First-principles data

With HSE06, we obtain for LiPdF3 (space group R3c) a HSE06 mean altermagnetic band splitting of 0.015 eV. Calculations on corundum-type cobalt sesquioxide with a test of r2SCAN+U's magnetic order (no splitting calculated) yield a HSE06 mean altermagnetic band splitting of 0.000 eV. Calculations on Fe2CrBr6 (space group Pnnm) with a study of an altermagnet's splitting in HSE06 (with r2SCAN+U+rVV10's k-mesh correction) (remark: from a coarse k-mesh) yield a HSE06 mean altermagnetic band splitting of 0.070 eV. With a test of r2SCAN+U's magnetic order (no splitting calculated), we obtain for FeTaO4 (space group P2/c) a HSE06 mean altermagnetic band splitting of 0.000 eV. With a study of an altermagnet's splitting in HSE06 (with r2SCAN+U's k-mesh correction), we obtain for Dy2NiO4 (space group Cmce) (remark: from a coarse k-mesh) a HSE06 mean altermagnetic band splitting of 0.005 eV. Calculations on MnFe4F15 (space group C2) with a study of an altermagnet's splitting in HSE06 (with r2SCAN+U's k-mesh correction) (remark: from a coarse k-mesh) yield a HSE06 mean altermagnetic band splitting of 0.106 eV. Calculations on BiMnO2(OH) (space group Cc) with HSE06 yield a HSE06 mean altermagnetic band splitting of 0.058 eV. Calculations on Mn(CN)2 (space group P4_2nm) with a study of an altermagnet's splitting in HSE06 (with r2SCAN's k-mesh correction) yield a HSE06 mean altermagnetic band splitting of 0.010 eV.